{"compound": "La3Mn2Sb3O14(11-20) surface", "space_group": "R-3m", "method": "DFT (r2SCAN)", "remark": "may be polar", "surface formation energy [J m-2]": 1.1}
{"compound": "Li4BaAs2", "space_group": "R-3m", "method": "r²SCAN+rVV10", "elastic shear modulus [GPa]": 31, "modulus of elasticity in tension [GPa]": 74}
{"compound": "cesium aluminate", "space_group": "Fd-3m", "method": "AFQMC on cohesion (with the RPA's size correction)", "cohesive energy from auxiliary-field quantum Monte Carlo [eV per atom]": 5.30, "relative correlation contribution to the cohesive energy [%]": 33.1}
{"compound": "scheelite zirconium germanate", "method": "DFT (r2SCAN)", "formation energy [eV per atom]": -2.8}